r2SCAN+rVV10 predicts that NiS₂Se₄V₂ [C2/m] has an E_exfol of 25.3 meV/Å², an E_exf per atom of 79 meV atom⁻¹, a N(EF) of the monolayer of 0.26 per eV per atom, a valence–conduction band overlap in the monolayer of 0.56 eV and a work function of the layer of 5.46 eV.

r2SCAN gives CoCrP [Pnma] a net magnetic moment μ of 0.5 μB per atom.

r2SCAN predicts that the (100) surface of NaLaTiO4 [P4/nmm] (ending in NaLaTiO4 over NaLaTiO4) has a directionally averaged tensile surface stress of 0.6 N/m.

r2SCAN predicts that the (010) surface of Ca₃P₄Si₂ [P2₁/c] (terminated by Ca₂P over P) has a P surface-atom displacement along the outward normal, referenced to the slab center of 0.08 Å.

r2SCAN with HSE06 band edges gives an aluminum monovacancy in WZ aluminum arsenide (Δμ at the growth limit of lowest defect ΔHf) (remark: further charges may be stable) a defect formation energy at mid-gap of 2.47 eV.

r2SCAN predicts that a pair made of a substitutional copper impurity at the gallium site and a substitutional zinc impurity at the gallium site in ZB gallium arsenide has a lowest energy found relative to the nearest-neighbour configuration for defects 5.67 Å apart in charge state -3 of -0.18 eV.

r2SCAN with HSE06 band edges gives a substitutional iron impurity at the zinc site in BaO₃Zn₂ [Immm] (Δμ at the growth limit of lowest defect ΔHf) a defect formation energy at mid-gap of -0.29 eV.

r2SCAN gives the (110) surface of AlCa₃O [Pm3̄m] (terminated by half a layer of Ca over CaAlO) a directionally averaged tensile surface stress of 0.5 N/m.

r2SCAN with HSE06 band edges gives Mg on Cu's site in CuAlTeS [Cc] (remark: further charges may be stable) a zero-phonon line for hole capture in charge state -1 of 2.04 eV, a relaxation energy for hole capture in charge state -1 of 0.86 eV, an average phonon energy for hole capture in charge state -1 of 27 meV, a HR factor S, lower limit (h⁺ capture, charge state -1) of 31.2, a ΔEb (classical, nonradiative hole capture, q = -1) of 0.41 eV and a PL peak position for radiative hole capture by the -1 charge state of 1.18 eV.

r2SCAN+rVV10 predicts that CaSO4·2H2O [C2/c] has a calculated 1L band gap of 5.92 eV.

r2SCAN predicts that the (010) surface of fersmite (calcium metaniobate) (terminated by 2 O over 2 O and 2 O) has a surface energy σ of 0.9 J/m².

r2SCAN with HSE06 band edges predicts that a substitutional oxygen impurity at the selenium site in AsRuSe [P2₁] (2a position with (x, y, z) = (0.16, 0.37, 0.57)) has an acceptor ionization energy (0/−) of 1.28 eV, a trap depth Ec − Et (0/−) of 0.41 eV, a trap level Et − Ev (−/2−) of 1.37 eV and a trap depth Ec − Et (−/2−) of 0.32 eV.